Zn substituting for Ni at the Σ3 (112)[11̄0] symmetric tilt grain boundary in NiAl with the CsCl structure (solute at the most compressed Ni site of the GB, 1 atom per 0.80 nm²) was studied in r2SCAN (remark: not checked against measurements), where its segregation energy relative to a substitutional site in bulk NiAl (negative = favorable segregation) equals 0.13 eV. Ni replacing Al at the coincidence interface of NiAl(110) with O-terminated α-quartz SiO₂(0001) (one antisite atom per 1.74 nm², 15:8 coincidence of surface cells, 30° rotation, SiO₂ strained by 2.9% and 0.8%) was studied in RPBE (remark: not checked against measurements; an idealized interface, with no sites tried inside the SiO2; the partner has distorted), where its minimum segregation energy over all sites, relative to a substitutional site in bulk NiAl (negative if bound) equals -0.26 eV.